Simulation summary

Task: estimate the PBEsol+SOC result for tetragonal LaMn2Sn2 [I4/mmm].
Answer: DOS near E_F (about ±0.2 eV) 0.837 states/eV per atom, maximum local spin moment 3.273 μ_B and magnitude of the largest atomic orbital magnetic moment 0.025 μ_B